Simulation summary

When an Ag interstitial defect (Ag_i) in hexagonal Mg3BN3 is calculated with the study of a defect (r2SCAN, against HSE06's band edges), the defect formation energy for a midgap Fermi level, minimized over the allowed atomic chemical potentials is 3.45 eV and the silver interstitial defect formation energy relative to the pure element, with the Fermi level at midgap is 3.45 eV.
We ran r2SCAN on the (023) surface of Zr4InN2 in Cmcm and found that its electron work function is 3.42 eV.
We ran r2SCAN+rVV10 on Ca3Sb2O in Cmcm and found that its E_f is -1.76 eV atom⁻¹.
When a H interstitial defect (H_i) in Sc5Pd3 in No. 193 is calculated with r2SCAN, the H–host binding energy for a single guest atom is 0.84 eV, the excess volume of the cell with one added H atom over the pristine cell is -0.6 Å3 and the change in total magnetic moment of the cell on adding one H atom is 0.00 μ_B.
When Li2Cu3Ga in No. 166 is calculated with r2SCAN, the calculated density is 5.48 g/cm³, the formation energy with respect to competing phases is -2 meV/atom, the E_coh is 3.12 eV atom⁻¹ and the N(EF) is 0.25 per eV per atom.
We ran r2SCAN on Ba3NiRuIrO9 in No. 164 (remark: without spin-orbit coupling) and found that its calculated energy band gap is 0.00 eV.
We ran r2SCAN on KGdS2 in No. 166 and found that its bulk modulus is 46 GPa.
We ran r2SCAN on Mn3Al2Ge in No. 65 and found that its mean E_vac for a set of vacancies is 0.88 eV.
We ran HSE06 on InGaTe3 in No. 9 and found that its calculated minimum direct band gap is 1.44 eV, its calculated band gap including spin-orbit coupling is 1.22 eV, its calculated density is 5.43 g/cm³ and its formation energy with respect to competing phases is 3 meV/atom.
We ran r2SCAN on the Ba3InN(201) surface in No. 127 and found that its E_surf is 0.28 J/m^2.
When Y31ZrAg32 in Im-3m is calculated with r2SCAN, the calculated density is 6.90 g/cm³, the formation energy with respect to competing phases is 8 meV/atom, the E_coh is 3.83 eV atom⁻¹ and the N(EF) is 0.59 per eV per atom.
Experimentally, ZnAl2O4 (Fd-3m) has a density of 4.6 g/cm³ (gahnite, cubic spinel, mineral, specific gravity). When ZnAl2O4 spinel is calculated with r2SCAN+rVV10, the calculated density is 4.65 g/cm³ and the E_coh is 5.89 eV atom⁻¹.